DFT results

crystal	space group	case	method	ε_⊥ (normal to the (0001) plane) [%]
Mg₂CdZn₅O₈ (magnesium cadmium zinc oxide)	R3m	+0.75% equibiaxial strain in (0001)	PBE	-0.538
In₈TeSSe₆	R3m	-2% equibiaxial strain in (0001)	PBE+D3(BJ)	1.471
MoN	P63/mmc	-2% biaxial strain in the (0001) plane	PBEsol	1.074
TeO3	R-3c	-1.5% biaxial strain in the (0001) plane	PBEsol	0.967
wurtzite BN	-	-1.5% equibiaxial strain in (0001)	PBEsol	0.171
θ-TaN	-	-1.2% equibiaxial strain in (0001)	PBEsol	0.461
TaSiC2	P3m1	+2.25% biaxial strain in the (0001) plane	PBE	-1.332
Mo₇CrN₈ (molybdenum chromium nitride)	P3m1	+3.6% equibiaxial strain in (0001)	PBEsol	-2.419
intermetallic Zr₆GaSn	P-6m2	-2% equibiaxial strain in (0001)	PBE	1.300
CdGeN2	R3m	-1% biaxial strain in the (0001) plane	PBE	0.572
WMoSe2Te2	P-6m2	+0.5% biaxial strain in the (0001) plane	r²SCAN+D3(BJ)	-0.226
Sb₁₆Te₃	R-3m	+3% equibiaxial strain in (0001)	PBE+D3(BJ)	-3.165
BaMo₆S₈ (barium molybdenum sulfide)	R-3	+0.8% equibiaxial strain in (0001)	PBEsol	-0.272
WC-type NbN	P-6m2	-1.5% equibiaxial strain in (0001)	PBEsol	0.582
In₃GaSe₂S₂	R3m	+1.6% equibiaxial strain in (0001)	r²SCAN+D3(BJ)	-1.095
W₂MoS₆ (tungsten molybdenum sulfide)	P3m1	+3% equibiaxial strain in (0001)	r²SCAN+D3(BJ)	-1.521